Computed values

PBEsol on HSE06 geometries gives F on N's site next to In on Ga's site in wurtzite GaN (P63mc) (charge +1, spin 1/2, about Cs symmetry, nucleus: Ga with 4 N at 1.93 to 1.99 Å, 5.23 Å from the atom with the most spin) (remark: this charge is never the stable one) an e²qQ/h for ⁶⁹Ga of 12.8 MHz and a spin density integrated over the atom's Voronoi cell of 0.004 electrons.